## Sc5Ga2N7 in No. 12, neutral vacancy on the Ga sublattice, 42-atom cell, from the pure elements
r2SCAN+rVV10 results
formation energy: 5.6 eV